180° domain wall lying on (11-20) in R3c LiTaO3, 180° Y wall under +1% basal-plane biaxial strain by r2SCAN+rVV10 -> δDW (2ξ of tanh profile) 2.9 Å
180° polarization domain wall with (100) as its wall plane in ferroelectric tetragonal BaTiO3, both lattice directions normal to the polar axis strained by -2.5% by r2SCAN+rVV10 (remark: this method missed its lab check) -> δDW (2ξ of tanh profile) 2.2 Å